PBEsol ΔSCF on r2SCAN+rVV10 geometries gives a surface Mo atom (bonded to 10 Mo, and to N of the adsorbate; level with the adsorbate-free surface's top heavy atom; one of 2 alike) beside reacted NF3 (split into N (on Mo) and 3 × F (on Mo)) on pristine Mo(110) (surface concentration Γ = 0.89 nm⁻²) (remark: its lab check passed, but had no case like this; other products may be lower) a Mo 3d5/2 core-level binding energy relative to EF (calibrated against one experimental peak) of 227.88 eV and an EB(Mo 3d5/2) − EB(substrate Mo 3d5/2) of -0.01 eV.